With r2SCAN meta-GGA, we obtain for the (101) surface of Nb5IrRh4 [P4/mmm] (11.2 Å film) an E_surf of 2.63 J/m^2.
Calculations on the Hf-Cr-Sn compound Hf6CrSn2 [P-62m, no. 189] with DFT (PBEsol) yield an enthalpy of formation of -0.28 eV per atom.
Calculations on H2Al2TeSeO10 [C2, no. 5] with WC (remark: doubtful: it includes the strain energy of another functional's geometry) yield a ΔE_mix vs. C2/c HAlTeO5 and C2/c HAlSeO5 of 4.508 meV per atom.
With MACE-MPA-0 (machine-learned potential), we obtain for the point defect Sc_Co in cobalt zirconium silicide Co2ZrSi2 [I4/mmm, no. 139] (1 in 10) a substitutional energy of 1.78 eV.
Experimentally, CaF2 (Fm-3m) has an ionisation energy of 11.96 eV (printed as work function, Fermi energy plus half the gap). With r2SCAN meta-GGA, we obtain for the (311) surface of CaF2 [Fm-3m] (11.5 Å film) an ionization potential of 7.62 eV.
Calculations on the (001) surface plane of La-Co compound La3Co [Pnma, no. 62] (13.0 Å film) with HSE06 hybrid DFT yield a work function of 2.55 eV.
With DFT (PBEsol), we obtain for the (101) surface plane of Ti-Fe-Ga compound Ti5Fe4Ga [P4/mmm, no. 123] (8.6 Å film) an E_surf of 2.81 J/m^2.
Calculations on the (101) Co5GeSi4 surface [P4/m, no. 83] (9.7 Å film) with DFT (PBEsol) yield a calculated band gap of 0.00 eV.
With PET-OMat-S (machine-learned potential), we obtain for Ta substituting for W in Mg3WN4 [Pmn21] (1 in 4) a substitutional energy of 0.02 eV.
With r2SCAN meta-GGA, we obtain for the point defect Tl_Te (q = 0) (8-fold site) in thallium telluride Tl5Te3 [I4/mcm, no. 140] (32-atom cell) a near-Fermi-level density of states (DOS, window half-width ≈ 0.4 eV) of 0.175 states/eV per atom.
With HSE06 hybrid DFT, we obtain for the (110) wurtzite-stannite ZnAg2GeS4 surface (10.2 Å film) an ionization potential of 6.20 eV.
Calculations on the lanthanum silver oxide LaAgO [P4/nmm, no. 129] with MACE-MPA-0 (machine-learned potential) (remark: without LO-TO splitting) yield a highest phonon wavenumber at q = 0 (without LO–TO splitting) of 404 1/cm.
With HSE06 hybrid DFT, we obtain for the point defect In_Hf (8-fold site) in Hf3GeO8 [I-42m, no. 121] (1 in 12) a calculated max. energy gap near EF of 5.643 eV, a calculated energy of the lowest unoccupied state relative to the highest occupied state of 0.000 eV, a net μ_spin per cell of 1 Bohr magnetons and a largest local magnetic moment (spin contribution) of 0.100 Bohr magnetons.
Calculations on the point defect P_B in cobalt boride Co2B [I4/mcm, no. 140] (25% P) with HSE06 hybrid DFT yield a near-Fermi-level density of states (DOS, window half-width ≈ 0.4 eV) of 0.255 states/eV per atom, a spin polarization near the Fermi level of -13.43 %, a net μ_spin per cell of 12.65 Bohr magnetons and a largest local magnetic moment (spin contribution) of 1.725 Bohr magnetons.
With EV93, we obtain for the (100) Mg3SSe2 surface [Immm, no. 71] (5.7 Å film) an ionization potential of 4.29 eV.
Calculations on the Lu-Ni-Cd compound LuNi4Cd [F-43m, no. 216] with HSE06 hybrid DFT yield a near-Fermi-level density of states (DOS, window half-width ≈ 0.4 eV) of 0.454 states/eV per atom.
Calculations on a neutral N interstitial in YbGa2Al2 [I4/mmm] (25-atom cell, from the pure elements) with HSE06 hybrid DFT (remark: doubtful: it includes the strain energy of another functional's geometry) yield a ΔEf of 0.41 eV.
With PET-OMAD-S (machine-learned potential), we obtain for the yttrium ruthenium silicide YRuSi [P4/nmm, no. 129] a mean atomic volume of 18.7 Å³/atom.
Calculations on the (110) surface plane of niobium ruthenium telluride Nb2RuTe4 [C2/m, no. 12] (3.5 Å film) with r²SCAN+SOC (remark: doubtful: it includes the strain energy of another functional's geometry) yield an E_surf of 0.79 J/m^2.
Calculations on the Sr-Au-Al-Ga compound Sr4Au6AlGa [Fmm2, no. 42] with PET-OMAD-S (machine-learned potential) (remark: doubtful: the cell and its end members may not have kept one structure) yield a ΔE_mix vs. Pmm2 Sr2Au3Ga and Pmm2 Sr2Au3Al of -0.147 meV per atom.
With HSE06 hybrid DFT, we obtain for the point defect V_O (q = 0) (4-fold site) in potassium technetium oxide KTcO3 [P2_1/m, no. 11] (30-atom cell) a calculated max. energy gap near EF of 2.387 eV and a calculated energy of the lowest unoccupied state relative to the highest occupied state of 2.387 eV.
As measured, AgCl (Fm-3m) has an ionisation energy of 6 eV (photoemission threshold). Calculations on the (100) surface of AgCl [P42/mnm] (10.6 Å film) with DFT (PBEsol) yield an ionization potential of 6.08 eV.
With PET-OMAD-S+D3(BJ) (machine-learned potential), we obtain for Hg3Se2Te [Cc] (remark: without LO-TO splitting) a highest phonon wavenumber at q = 0 (without LO–TO splitting) of 185 1/cm.
Calculations on the point defect Ta_Zr in Zr-Hg compound ZrHg [P4/mmm, no. 123] (1 in 16) with HSE06 hybrid DFT yield a substitutional energy of 1.11 eV.